DFT results

We ran r2SCAN+rVV10 on w-ZnO ((0001) film, +3% epitaxial strain) (remark: this method missed its lab check) and found that its optical dielectric constant normal to the c-axis is 4.46 and its electronic dielectric constant along [0001] is 4.41.

When a Na interstitial defect in ferroelectric orthorhombic hafnium(IV) oxide (chemical potentials referenced to the elemental phases) is calculated with rev-vdW-DF2 with HSE06 band edges (remark: a lower state may be missing; not checked against measurements), the formation energy for EF in the middle of the band gap is 2.71 eV and the thermodynamically stable charge state at EF = E_VBM + Eg/2 is 1 e.

When a C atom (in C10H26HfN3; bonded to 2 H, N and C; one of 5 alike) of the adsorbed product of the step O-Hf(NEt2)3* → O-Hf(NHEt)(NEt2)2* + CH2=CH2 (earlier: Hf(NEt2)4 binds at O-H and loses NEt2 as HNEt2) on α-cristobalite SiO2(101) surface with 4.9 single silanol groups per nm² (surface coverage 0.61 nm⁻²) is calculated with HSE06 ΔSCF on r2SCAN+rVV10 geometries (remark: its lab check passed, but had no case like this; the product may have lower forms), the C 1s binding energy (referenced to the vacuum level of the adsorbate-free surface, calibrated to one measured line) is 290.77 eV.

When the gas-phase reaction AsH2(SMe) → AsH2 + SMe is calculated with a collision-limit estimate on ωB97M-V//PBE0-D3(BJ) (remark: not checked against measurements), the log10 of the upper-bound first-order rate constant (s⁻¹) in the high-pressure limit at 200 °C is -8.1, the log10 of the upper-bound first-order rate constant (s⁻¹) in the high-pressure limit at 300 °C is -3.6 and the log10 of the upper-bound first-order rate constant (s⁻¹) in the high-pressure limit at 400 °C is -0.5.

When F on O's site in amorphous In-Ga-Zn oxide (In:Ga:Zn = 2:1:3) (at an O site originally bonded to Zn at 1.98 Å, Zn at 2.08 Å, In at 2.17 Å, In at 2.22 Å, Fermi level at the conduction band minimum, against ½F2 and ½O2) is calculated with HISS (remark: a learned potential made the glass; not checked against measurements; one site in one model; in a larger cell the conduction band may take its electrons), the charged-state formation energy (q = -1) is 1.25 eV.

We ran ωB97M-V//ωB97X-D3(BJ) on the gas-phase dissociation Si(NH2)(OMe)3⁺ → Si(NH2)(OMe)2⁺ + OCH3 (remark: not checked against measurements) and found that its energy of dissociation at 0 K is 2.00 eV.

We ran HISS on O_i near the interfaces of the HfO2/SiO2/Si(110) stack (0.7 Å into the amorphous SiO2 from interface 3, the second interface of SiO2 with HfO2, bonded to 1 Hf + 1 O at charge 0, bonded to 3 Hf at charge -2) (remark: one site in one model; shallow levels aren't counted; the defect moves or rebonds away from this site; its depth differs with its charge) and found that its q for all EF within the Si band gap is -2 e.

When Hf(N(CH3)2)4 on the Hf/N-terminated HfN(100) surface is calculated with optB88-vdW//rev-vdW-DF2 (remark: the same calculation in rev-vdW-DF2 missed its lab check; the program warned about an electronic state), the Ead (negative = bound) is -3.47 eV and the E_f (vs. Hf(s), CH4(g), NH3(g), H2(g)) is 1.90 eV.

When the gas-phase dissociative electron attachment e⁻ + GaMeF → GaF + CH3⁻ is calculated with B2GP-PLYP-D3(BJ)//ωB97X-D3(BJ) (remark: not checked against measurements), the thermodynamic energy threshold E_thr at 0 K is 0.75 eV.

When the reaction Al(C2H5)3* → Al(C2H5)2* + C2H5* on Al-terminated γ-TiAl(110) is calculated with rev-vdW-DF2 (remark: it probably has a faster way to split; a reactant or product has no intact minimum), the Al–C distance in the transition state, breaking bond is 2.30 Å, the absolute value of the transition-state imaginary frequency, frozen slab is 85 cm-1, the net Bader charge of the adsorbate at the transition state is -0.94 e and the E_ZPE(TS) − E_ZPE(IS) is -0.02 eV.

When the reaction [C4H9O3P]H* + MoO2Cl2 → [C4H9O3P]MoOCl2(OH)* at a full inhibitor layer of butylphosphonic acid (bound by BuPO3H2 + OH* → PC4H10O3* + H2O; 5.4 per nm²) on amorphous Al2O3 with 7.2×10¹⁴ OH/cm² (slab cell with a surface area of 1.11 nm²) is calculated with r2SCAN+rVV10 (remark: not checked against measurements; one patch of a glass that a learned potential made; the reference layer relaxed to a lower form; the slab has a lower form), the reaction energy with the products still adsorbed, referenced to the separated reactants is -0.11 eV.

We ran r2SCAN ΔSCF on r2SCAN+rVV10 geometries on a Cl atom (bonded to 3 Mo of the surface; one of 2 alike) of reacted TiCl4 (split into Cl2Ti (on Mo and O) and 2 × Cl (on Mo)) on O-covered Mo(110) (0.50 ML, threefold sites, 2×1) (surface coverage 0.89 nm⁻²) (remark: its lab check passed, but had no case like this; other products may be lower) and found that its Cl 2p3/2 binding energy (referenced to the Fermi level, calibrated to one measured line) is 198.90 eV.

When the gas-phase reaction Si(CF3)Cl3 → Si(CF3)Cl2 + Cl is calculated with ωB97M(2)//PBE0-D3(BJ), the BDE_298 is 464.6 kJ/mol.

We ran LAK on r2SCAN geometries on an O atom (bonded to 1 In, 1 Ga and 2 Zn at 1.97 to 2.27 Å) in amorphous In-Ga-Zn-O (In:Ga:Zn = 1:3:6) (no defects, quench #3) (remark: such values missed their lab check; a learned potential made the glass) and found that its oxygen-17 quadrupolar coupling C_Q is 1.91 MHz.

When the reaction O-H* + SiMe2(NMe2)2 → O-SiMe2(NMe2)* + HNMe2 (SiMe2(NMe2)2 = bis(dimethylamino)dimethylsilane) on TiN(111), with a full layer of O in the places of the next N, and H on one O in three (0.93 nm² cell) is calculated with RPBE//r2SCAN+rVV10 (remark: not checked against measurements), the ΔE_rxn (separated reactants → separated products) is 0.00 eV.

We ran PBEsol on tetragonal Hf0.5Zr0.5O2:Ti (P42/nmc, Ti at 12.5% of cations) (epitaxially strained to the (001) plane of the polar phase at +2% biaxial strain, in its own lowest-energy orientation, single Hf14Zr14Ti4O64 SQS) (remark: not checked against measurements; the tetragonal cell is distorted, and is tetragonal only on average) and found that its mean optical dielectric constant is 5.40.